- Co5Cu3 (#166): EAM (force field) modulus of rigidity (Hill average) 62.24 GPa, Hill Young's modulus EH 165.0 GPa, C11 269.4 GPa, C12 116.7 GPa, C13 91.22 GPa, C33 283.4 GPa
- Na2AgPS4 (#82): HSE06 calculated energy gap 2.88 eV